Simulation summary

Formula; Space group; Case; Functional; Remark; Result
beta-silicon nitride; -; antisite N on the Si sublattice (NSi), N↑ − N↓ equivalent to 1 μB at q = +2 and 0 μB at q = +1; r2SCAN; "one charge would lose its carrier to a band; this method missed its lab check"; "charge-state transition level (+1/+2) referenced to the VBM -0.01 eV; charge-state transition level (+1/+2) under the CBM 4.99 eV"
Cu (111), bare; -; inhibitor layer of 1,2-ethanedithiol (bound by ethanedithiol → C2H5S2* + ½ H2), surface cell area 1.48 nm²; RPBE//r²SCAN+rVV10; r2SCAN+rVV10 missed its lab check on layers' densities and losses; "differential reaction energy per molecule between coverages of 4 and 4.7 nm⁻² -1.13 eV; differential reaction energy per molecule between coverages of 4.7 and 5.4 nm⁻² 0.05 eV; differential reaction energy per molecule between coverages of 5.4 and 6.1 nm⁻² -0.01 eV; differential reaction energy per molecule between coverages of 6.1 and 6.7 nm⁻² 3.83 eV"
Zr2CuGe4; Cmcm; after r2SCAN structural relaxation, unit cell with c < a < b; HSE06; -; "ρ₀λ product along a (constant mean free path approximation) 17.2 ×10⁻¹⁶ Ω m²; product of bulk resistivity and electron mean free path for current along b, with constant mean free path 49.4 ×10⁻¹⁶ Ω m²; c-axis ρ₀λ figure of merit in the constant-mean-free-path approximation 19.5 ×10⁻¹⁶ Ω m²; product of bulk resistivity and electron mean free path ρ_0λ (constant λ, conductivity averaged over directions) 23.1 ×10⁻¹⁶ Ω m²"
amorphous Ta2O5 with 4.7 OH per nm²; -; tetrakis(tert-butoxo)hafnium adsorbed, 1.27 nm² cell; r²SCAN+rVV10; "crowded by its periodic images; one patch of a glass that a learned potential made; the slab has a lower form"; "d_min(O_molecule–Ta_surface) 2.03 Å; d_min(Hf_molecule–O_surface) 2.12 Å; Δd_max(Hf–O)/d_0 upon adsorption 20 %; net molecular charge in the adsorbed state (Bader partitioning) 0.14 e"